Computed values

At the DFT-HSE06 level, HfZrMoIr [#216] shows a lowest Γ-point phonon frequency excluding acoustic modes (imaginary reported as negative) of 141.0 cm⁻¹.
According to DFT-PBEsol, CoNi$_{2}$Ga$_{3}$ [#123] (P = 8 GPa) has a lowest Γ-point phonon frequency excluding acoustic modes (imaginary reported as negative) of 119.7 cm⁻¹.
According to AM05, BaLaZn$_{2}$Ge$_{2}$ [#164] has a near-Fermi-level density of states (DOS, window half-width ≈ 0.2 eV) of 0.597 states/eV per atom.
According to SevenNet-0 (machine-learned potential), Hg$_{5}$S$_{4}$Te [#119] has an average volume per atom of 28.9 Å3/atom.